Computed values

When Ge2SnSi2C3 (P1) is calculated with PBEsol+D3(BJ) (remark: doubtful: it includes the strain energy of another functional's geometry), the E<sub>mix</sub> (ref. Ge<sub>2</sub>Si<sub>3</sub>C<sub>3</sub> and Ge<sub>2</sub>Sn<sub>3</sub>C<sub>3</sub>, both Pm) is 35.17 meV per atom.
When Ge4Sn3Si3C6 (Cm) is calculated with PBEsol+D3(BJ) (remark: doubtful: it includes the strain energy of another functional's geometry), the E<sub>mix</sub> (ref. Ge<sub>2</sub>Si<sub>3</sub>C<sub>3</sub> and Ge<sub>2</sub>Sn<sub>3</sub>C<sub>3</sub>, both Pm) is 31.42 meV per atom.